DFT results

We ran DFT-r2SCAN on decohesion between adjacent (101) planes in RuO2 (ruthenium oxide) (P42/mnm) (rutile-type) (remark: this method missed its lab check; leaves out plastic flow and lattice trapping) and found that its Griffith K_Ic for the least tough crack-front direction is 1.05 MPa m^0.5 and its Griffith K_Ic for the toughest crack-front direction is 1.06 MPa m^0.5.
When the reaction Zn(N(CH3)2)(C2H5)* → Zn(C2H5)* + N(CH3)2* on W(110) is calculated with harmonic transition-state theory on rev-vdW-DF2 (remark: this method missed its lab check on barriers; no saddle, as the path falls straight to the products), the log10 k_fwd (s⁻¹) at 200 °C is 12.5, the log10 k_fwd (s⁻¹) at 300 °C is 12.5, the log10 k_fwd (s⁻¹) at 400 °C is 12.6 and the common logarithm of the rate constant of the back reaction in s⁻¹ per site, at 300 °C and unit coverages is 7.5.